DFT results

With v2-sregTM, we obtain for trigonal CaMg₂Hf₉P₃ (P3̄m1, trigonal) a DOS near E_F (about ±0.4 eV) of 0.646 states/eV per atom.
Calculations on rhombohedral CoCuAl₁₂ (R3̄, rhombohedral) with GGA-PBEsol yield a DOS near E_F (about ±0.4 eV) of 0.403 states/eV per atom.
With AM05, we obtain for W2MnPtNi2 (P4mm) (+1.6% biaxial strain in the (100) plane) a DOS near E_F (about ±0.4 eV) of 0.923 states/eV per atom and a max. atomic spin moment m_s of 2.746 μ_B.
With GGA-PBEsol, we obtain for trigonal neptunium trihydride (P3̄m1, trigonal) (under biaxial strain of +3.6% in the (0001) plane, other dimensions fixed) a DOS near E_F (about ±0.4 eV) of 1.198 states/eV per atom and an average in-plane stress (σ_xx + σ_yy)/2 (tensile > 0) of 7.062 GPa.
With BEEF-vdW, we obtain for cubic MgMnCoPt (P4̄3m, cubic) a DOS near E_F (about ±0.4 eV) of 0.697 states/eV per atom, a spin polarization near the Fermi level of 19.97 % and a max. atomic spin moment m_s of 3.175 μ_B.
With r²SCAN, we obtain for monoclinic TaCr₂Mo₈ (C2/m, monoclinic) a DOS near E_F (about ±0.4 eV) of 0.595 states/eV per atom.
With HSE, we obtain for tetragonal Sc₂TiN₃ (I4/mmm, tetragonal) a DOS near E_F (about ±0.4 eV) of 0.190 states/eV per atom.
Calculations on Au9In4 (P-43m) (+3% biaxial strain in the (001) plane) with BEEF-vdW yield a DOS near E_F (about ±0.4 eV) of 0.314 states/eV per atom, a total energy per atom referenced to zero strain of 9.324 meV atom⁻¹ and an average in-plane stress (σ_xx + σ_yy)/2 (tensile > 0) of 1.978 GPa.
With r2SCAN+rVV10, we obtain for trigonal HfPt₃Se₅Te₃ (P3m1, trigonal) a DOS near E_F (about ±0.4 eV) of 0.289 states/eV per atom.
With r²SCAN, we obtain for orthorhombic Ti₄Ru₃Cu (Pmmm, orthorhombic) a DOS near E_F (about ±0.4 eV) of 0.577 states/eV per atom.
Calculations on Ga3B2SbN3As3 (P31m) with LAK yield a DOS near E_F (about ±0.4 eV) of 0.200 states/eV per atom.
With GGA-PBEsol, we obtain for HfW2N3 (P21/m) a DOS near E_F (about ±0.4 eV) of 0.288 states/eV per atom, a Voigt–Reuss–Hill shear modulus of 155.7 GPa, an E_VRH of 404.1 GPa, a Poisson's ratio (Voigt–Reuss–Hill average) of 0.297, a polycrystalline longitudinal elastic wave velocity v_l of 5.882 km/s and a speed of sound (shear waves, polycrystal) of 3.158 km/s.